Simulation summary

optB86b-vdW gives rhombohedral LaLuYO4HSe [R-3m] a density of 6.55 g cm⁻³.

r2SCAN+rVV10 gives orthorhombic RuBa2N4 [Pnma] a density of 5.77 g cm⁻³, a decomposition energy ΔE_d (compound minus competing phases) of 70 meV per atom and a cohesive energy E_c of 4.91 eV per atom.

r2SCAN+rVV10 predicts that elpasolite Cs2NaLuCl6 [Fm-3m] has a density of 3.83 g cm⁻³, a decomposition energy ΔE_d (compound minus competing phases) of -32 meV per atom and a cohesive energy E_c of 4.04 eV per atom.

r2SCAN+rVV10 predicts that hexagonal K2Br [P6_3/mmc] has a density of 1.83 g cm⁻³, a decomposition energy ΔE_d (compound minus competing phases) of 74 meV per atom, a cohesive energy E_c of 2.35 eV per atom and a total DOS at the Fermi energy of 0.27 per eV per atom.